Simulation summary

[r2SCAN] SrZnHf2N4 in Cmcm: nearest neighbours (Zn–N) = 1.97 Å, nearest neighbours (Hf–N) = 2.10 Å, nearest neighbours (Sr–N) = 2.52 Å
[r2SCAN] hcp Cd in P63/mmc: nearest neighbours (Cd–Cd) = 2.96 Å
[r2SCAN+U] RbV(HPO3)2 in Cmc21: nearest neighbours (H–P) = 1.39 Å, nearest neighbours (P–O) = 1.52 Å, nearest neighbours (V–O) = 2.00 Å, nearest neighbours (Rb–O) = 3.02 Å
[r2SCAN] AgMnO4 (silver manganese oxide) in No. 14: nearest neighbours (Mn–O) = 1.59 Å, nearest neighbours (Ag–O) = 2.23 Å
[r2SCAN] UCuAs2 (uranium copper arsenide) in No. 129: nearest neighbours (Cu–As) = 2.51 Å, nearest neighbours (As–As) = 2.80 Å, nearest neighbours (U–As) = 2.99 Å
[r2SCAN] Sr3AgPtO6 (strontium silver platinum oxide) in No. 167: nearest neighbours (Pt–O) = 2.01 Å, nearest neighbours (Ag–O) = 2.41 Å, nearest neighbours (Sr–O) = 2.55 Å
[r2SCAN] Cd2GeAs4 in Pnma: nearest neighbours (Ge–As) = 2.43 Å, nearest neighbours (As–As) = 2.44 Å, nearest neighbours (Cd–As) = 2.69 Å
[r2SCAN+U] CoCrO4 (cobalt chromium oxide) in No. 63: nearest neighbours (Cr–O) = 1.61 Å, nearest neighbours (Co–O) = 2.04 Å
[r2SCAN+rVV10] K4BaBr6 (potassium barium bromide) in No. 63: nearest neighbours (K–Br) = 3.14 Å, nearest neighbours (Ba–Br) = 3.18 Å
[r2SCAN] AgZn2GaSe4 (silver zinc gallium selenide) in No. 6: nearest neighbours (Ga–Se) = 2.34 Å, nearest neighbours (Zn–Se) = 2.39 Å, nearest neighbours (Ag–Se) = 2.58 Å
[r2SCAN+rVV10] ZnCr2Te4 (zinc chromium telluride) in No. 227: nearest neighbours (Zn–Te) = 2.64 Å, nearest neighbours (Cr–Te) = 2.74 Å
[r2SCAN] intermetallic TaW in No. 227: nearest neighbours (Ta–Ta) = 2.79 Å, nearest neighbours (Ta–W) = 2.79 Å
[r2SCAN] Zn4MnSe5 (zinc manganese selenide) in No. 8: nearest neighbours (Zn–Se) = 2.45 Å, nearest neighbours (Mn–Se) = 2.51 Å
[r2SCAN] BaSeO4 in No. 62: nearest neighbours (Se–O) = 1.64 Å, nearest neighbours (Ba–O) = 2.70 Å
[r2SCAN+rVV10] Sr2SiSe2S2 in No. 11: nearest neighbours (Si–S) = 2.12 Å, nearest neighbours (Si–Se) = 2.26 Å, nearest neighbours (Sr–S) = 3.03 Å
[r2SCAN+rVV10] LiAl2(OH)6Cl layered double hydroxide: nearest neighbours (O–H) = 0.97 Å, nearest neighbours (Al–O) = 1.89 Å, nearest neighbours (Li–O) = 2.10 Å, nearest neighbours (H–Cl) = 2.29 Å
[r2SCAN] YNi4As2 (yttrium nickel arsenide) in No. 136: nearest neighbours (Ni–As) = 2.38 Å, nearest neighbours (Y–As) = 2.87 Å
[r2SCAN] Ag6RhF12 in R-3: nearest neighbours (Rh–F) = 1.95 Å, nearest neighbours (Ag–F) = 2.16 Å
[r2SCAN+U] Zn2Al3CrO8 (zinc aluminum chromium oxide) in No. 166: nearest neighbours (Al–O) = 1.91 Å, nearest neighbours (Zn–O) = 1.95 Å, nearest neighbours (Cr–O) = 1.98 Å
[r2SCAN] ThTi2O6 (thorium titanium oxide) in No. 15: nearest neighbours (Ti–O) = 1.86 Å, nearest neighbours (Th–O) = 2.32 Å
[r2SCAN] Co2N in Pnnm: nearest neighbours (Co–N) = 1.87 Å
[r2SCAN+U] MgMoF6 (magnesium molybdenum fluoride) in No. 148: nearest neighbours (Mo–F) = 1.96 Å, nearest neighbours (Mg–F) = 1.98 Å
[r2SCAN] La5Y3O12 (lanthanum yttrium oxide) in No. 24: nearest neighbours (Y–O) = 2.28 Å, nearest neighbours (La–O) = 2.39 Å
[r2SCAN] delta-Pd2Al3 in P-3m1: nearest neighbours (Pd–Al) = 2.52 Å